First-principles data

ordered AlSb0.125As0.875 [#216], Ni interstitial defect, an ordered alloy by hybrid DFT (HSE06) → d_min(Ni–As), q = +1 2.35 Å, d_min(Ni–As), q = 0 2.40 Å